DFT results

Task: estimate the r2SCAN result for NbO<sub>8</sub>VY<sub>2</sub> in I-4, #82.
Answer: volume 12.1 Å³ per atom

Q: What does HSE12 give for ordered Ba<sub>0.5</sub>Sr<sub>0.5</sub>Zn<sub>2</sub> in P6/mmm, #191?
A: The density of states within about 0.2 eV of the Fermi level is 0.664 states/eV per atom.

Task: estimate the SevenNet-l3i5+D3(BJ) (machine-learned potential) result for Ag<sub>2</sub>MgSe<sub>4</sub>Sn in I-42m, #121 (biaxially strained by +0.5% in the (100) plane).
Answer: volume 27.2 Å³ per atom

Q: What does HISS give for CoO<sub>3</sub>V in Cmcm, #63?
A: The volume is 13.9 Å³ per atom.

Task: estimate the SCAN result for CaMgC4 in Cmmm.
Answer: formation energy 0.07 eV per atom

Q: What does r2SCAN give for Ca<sub>2</sub>N<sub>4</sub>SeSr<sub>6</sub> in R3m, #160?
A: The theoretical band gap is 0.48 eV.

Q: What does MACE-MPA-0 (machine-learned potential) give for SbTiZn<sub>2</sub> in I-4m2, #119?
A: The volume is 17.0 Å³ per atom.

Task: estimate the LDA result for AgHfNbO5 in C2/c.
Answer: theoretical band gap 2.22 eV

Task: estimate the r2SCAN result for ordered In<sub>0.75</sub>Ga<sub>0.25</sub> in Pm-3m, #221.
Answer: lowest optical phonon at the zone centre (negative if imaginary) 32.55 cm⁻¹

Q: What does PBEsol give for MgPb<sub>2</sub>Se<sub>3</sub> in P-3m1, #164 (biaxially strained by +2.4% in the (0001) plane)?
A: The volume is 26.3 Å³ per atom.

Task: estimate the WC result for Cd<sub>4</sub>O<sub>5</sub>Sr in I4/m, #87.
Answer: electron effective mass 0.17 electron masses

Q: What does HSE06 give for K3NaMoWO8 in P3m1 (+1% uniaxial strain along [11-20]) (remark: doubtful: the cells may differ in a second way, such as a distortion that only some of them made, so their differences needn't come from the stated change; without LO-TO splitting)?
A: The highest zone-center phonon is 976 cm⁻¹.

Task: estimate the r2SCAN result for ordered Mg<sub>0.4</sub>Zn<sub>0.2</sub>Cd<sub>0.4</sub>S in Imm2, #44.
Answer: theoretical band gap 2.45 eV

Q: What does HSE06 give for SrBaSeTe in R3m?
A: The theoretical smallest direct gap is 3.005 eV.

Q: What does PET-OMAD-S (machine-learned potential) give for O<sub>2</sub>Si in P2<sub>1</sub>/c, #14 (under biaxial strain of -2.4% in the (001) plane, other dimensions fixed)?
A: The energy relative to the unstrained cell is 1.895 meV/atom and the mean in-plane stress, positive in tension is -0.871 GPa.

Task: estimate the PBEsol result for AgF<sub>6</sub>GaIn<sub>2</sub> in P-3m1, #164.
Answer: electron effective mass 0.54 electron masses

Q: What does HSE06 give for HfMgNiPd in Cmm2, #35?
A: The formation energy is -0.56 eV per atom.

Task: estimate the optB86b-vdW result for beta-B<sub>2</sub>Mo (under an applied pressure of 2.5 GPa).
Answer: density of states within about 0.2 eV of the Fermi level 0.314 states/eV per atom

Q: What does PBEsol give for Ga<sub>2</sub>Sr in I4<sub>1</sub>/amd, #141?
A: The density of states within about 0.2 eV of the Fermi level is 0.606 states/eV per atom, the Drude plasma energy (mean over directions) is 4.057 eV, the Drude plasma energy (in the basal plane) is 4.319 eV, the Drude plasma energy (along c) is 3.474 eV, the resistivity times mean free path, ρλ (mean over directions) is 14.97 10⁻¹⁶ Ω m² and the resistivity times mean free path, ρλ (in the basal plane) is 12.50 10⁻¹⁶ Ω m².

Q: What does PBEsol give for ordered Mg<sub>0.5</sub>Hg<sub>0.5</sub>SiAs<sub>1.5</sub>P<sub>0.5</sub> in P1, #1?
A: The lowest optical phonon at the zone centre (negative if imaginary) is 44.28 cm⁻¹.

Q: What does PBEsol give for inverse Heusler Fe2CoSi in F-43m (+0.75% biaxial strain in the (001) plane)?
A: The volume is 10.6 Å³ per atom.

Task: estimate the HSE06 result for Al<sub>2</sub>BGaN<sub>4</sub> in I-4, #82.
Answer: theoretical smallest direct gap 4.365 eV

Task: estimate the PBEsol result for AgFeNi<sub>2</sub> in R-3m, #166.
Answer: volume 12.3 Å³ per atom

Q: What does AM05 give for Cr<sub>3</sub>Hf<sub>2</sub>Mn in R-3m, #166 (uniaxial strain ε = +2.4% along [11-20])?
A: The density of states within about 0.2 eV of the Fermi level is 0.706 states/eV per atom, the energy relative to the unstrained cell is 5.029 meV/atom and the uniaxial stress, positive in tension is 4.860 GPa.